Simulation summary

Within PBE0-D3(BJ)//ωB97X-D3(BJ), the gas-phase dissociation Ir(thd)(CO)2 → Ir(thd)(CO) + CO (thd: 2,2,6,6-tetramethyl-3,5-heptanedionato) (remark: not checked against measurements) is found to have a D_0 of 3.12 eV. A surface O atom (bonded to Ga, and to C of the adsorbate; 0.4 Å above the adsorbate-free surface's top heavy atom) beside intact adsorbed W(CO)6 on bare amorphous InGaZnO4 (coverage 0.86 per nm²) was studied in r2SCAN on r2SCAN+rVV10 geometries (remark: one small patch, and a learned potential made the glass; a bond of the surface opens), where its ground-state Bader charge of O equals -1.23 e and its final-state Bader charge of O, including the core-hole charge equals -0.72 e. An O atom (bonded to Mo) of intact adsorbed MoOCl4 on amorphous SiO2 with a surface OH density of 4.1 nm⁻² (adsorbed at an areal density of 0.69/nm²) was studied in r2SCAN on r2SCAN+rVV10 geometries (remark: one small patch, and a learned potential made the glass; the surface is metastable, as it has a lower form), where its ground-state Bader charge of O equals -0.65 e, its final-state Bader charge of O, including the core-hole charge equals -0.45 e and its adsorbate's uptake of Bader electrons in response to core ionisation (overstates the charge transfer) equals 0.11. The solute Al on the (111) surface of copper [Fm-3m] (unreconstructed vicinal (557), step type: A (close-packed, square microfacet), terrace width: 12.4 Å, coverage: 1 Al/7.6 Å of step) was studied in r2SCAN+rVV10 on rescaled PBEsol geometries (remark: not checked against measurements), where its E_terrace − E_step (total energies at the most stable site of each kind, positive if the step is preferred) equals -0.09 eV, its change in step line energy upon Al segregation from the terrace to the step edge equals 12 meV/Å, its log10 of the step-to-terrace site occupancy ratio (most stable site of each, dilute Boltzmann estimate at 25 °C) equals -1.6, its log10 of the step-to-terrace site occupancy ratio (most stable site of each, dilute Boltzmann estimate at 200 °C) equals -1.0 and its log10 of the step-to-terrace site occupancy ratio (most stable site of each, dilute Boltzmann estimate at 400 °C) equals -0.7. the surface reaction CH3CH(CH3)N(ads) + O(ads) → CH3C(CH3)N(ads) + OH(ads) on Ni(111) was studied in harmonic transition-state theory on r2SCAN+rVV10//rev-vdW-DF2 (remark: the same calculation in rev-vdW-DF2 missed its lab check on barriers), where its log₁₀(k1/s⁻¹), forward step, per site with θ = 1 for each adsorbed reactant, T = 200 °C equals 2.3, its log₁₀(k1/s⁻¹), forward step, per site with θ = 1 for each adsorbed reactant, T = 300 °C equals 4.2, its log₁₀(k1/s⁻¹), forward step, per site with θ = 1 for each adsorbed reactant, T = 400 °C equals 5.6 and its log₁₀(k_−1/s⁻¹), reverse step, per site with θ = 1 for each reacting adsorbate, T = 300 °C equals 1.6. F_C–F_i in 4H-silicon carbide [P63mc] (4H polytype, charge +1, spin 1/2, on the quasi-cubic site of C, about C1 symmetry, nucleus: F with 2 Si at 1.76 to 1.80 Å, part of the defect, 2.95 Å from the atom with the most spin) was studied in hybrid DFT (HSE06) (remark: probably depends on the cell's size), where its spin-up minus spin-down electron count in the atom's Voronoi cell equals 0.031 electrons, its s-projected spin magnetization within the atom's PAW sphere equals 0.009 electrons and its l = 1 component of the spin population in the atom's PAW sphere equals -0.003 electrons. Reacted AlMe3 (split into C2H6Al (on O) and CH3 (on Mo)) on Mo(110) slab with a p(2×1) array of O adatoms in threefold-coordinated hollows (½ monolayer) (adsorbed at an areal density of 0.89/nm²) was studied in r2SCAN on r2SCAN+rVV10 geometries (remark: other products may be lower), where its work function of the adsorbate-covered surface equals 4.74 eV. loss of the cyclo-CCHCHCHCH ligand from Ir(cyclo-CCHCHCHCH)(C2H4)2* to the Ir(111) surface, leaving Ir(C2H4)2* was studied in harmonic transition-state theory on optB88-vdW//rev-vdW-DF2 (remark: the same calculation in rev-vdW-DF2 missed its lab check on barriers; the saddle has no imaginary mode on a rigid slab; the saddle is mainly another motion than the bond's breaking), where its log₁₀ of the forward rate constant kf (s⁻¹) at 200 °C equals 6.3, its log₁₀ of the forward rate constant kf (s⁻¹) at 300 °C equals 7.6, its log₁₀ of the forward rate constant kf (s⁻¹) at 400 °C equals 8.5 and its log₁₀(k_−1/s⁻¹), reverse step, per site with θ = 1 for each reacting adsorbate, T = 300 °C equals 11.3.